We ran GGA-PBEsol on Pt3CoSi4 (space group P21/m) and found that its Co–neighbour distance averaged over the 10 closest atoms is 2.545 Å.